Calculated properties

crystal, symmetry, case, theory, surface energy σ [J/m2]
Sc2SbS(10-10) slab, R-3m, 9.9 Å slab, SevenNet-l3i5 (machine-learned potential), 1.02
MgNbOsGa(110) slab, F-43m, 15.5 Å slab, PBEsol, 2.03